Calculated properties

According to transition-state theory on HSE06-D3(BJ)//r2SCAN+rVV10, (1,3-cyclohexadiene)(p-cymene)ruthenium adsorbed on SiOCH, modeled as methylated amorphous SiO$_2$ with 2.8 Si-CH$_3$ and 1.4 OH per nm² (1.45 nm² slab cell, gas phase at 10 Pa) (remark: not checked against measurements; one patch of a glass that a learned potential made; the slab may have a lower form) has a log10 of the equilibrium fractional coverage by the intact molecule, ignoring reactions (250 °C) of -6.3.